Within HSE06, B on N's site next to interstitial H in h-BN (P63/mmc) (at the measured lattice, charge 0, spin 1/2, about Cs symmetry) is found to have a total spin population on the B atoms of 0.74 electrons, a total spin population on the H atoms of 0.08 electrons and a total spin population on the N atoms of 0.18 electrons. B on Ga's site next to In on Ga's site in wurtzite GaN (P63mc) (charge +1, spin 1/2, about C1 symmetry) was studied in HSE06, where its total spin population on the B atoms equals 0.00 electrons, its total spin population on the Ga atoms equals -0.01 electrons, its total spin population on the In atoms equals 0.00 electrons and its total spin population on the N atoms equals 1.01 electrons. B on Mg's site next to Sc on Mg's site in MgO (Fm-3m) (charge -1, spin 1/2, about Cs symmetry) was studied in HSE06, where its total spin population on the B atoms equals 0.58 electrons, its total spin population on the Mg atoms equals 0.06 electrons, its total spin population on the O atoms equals 0.23 electrons and its total spin population on the Sc atoms equals 0.13 electrons. Boron replacing silicon neighboring magnesium replacing silicon in 4H-CSi (P6₃mc) (4H structure, complex on a Si k-site and a second Si k-site, net charge -2, spin state S = 1/2, approximate point group C1) was studied in PBEsol on HSE06 geometries, where its total spin population on the B atoms equals 0.00 electrons, its total spin population on the C atoms equals 0.87 electrons, its total spin population on the Mg atoms equals 0.06 electrons and its total spin population on the Si atoms equals 0.07 electrons. Boron replacing silicon neighboring fluorine replacing oxygen in HfO₄Si (I4₁/amd) (spin-1/2 center with charge +1, near-Cs symmetry) was studied in DD-PBE0 on HSE06 geometries, where its total spin population on the B atoms equals -0.02 electrons, its total spin population on the F atoms equals 0.00 electrons, its total spin population on the Hf atoms equals -0.01 electrons, its total spin population on the O atoms equals 1.03 electrons and its total spin population on the Si atoms equals 0.00 electrons.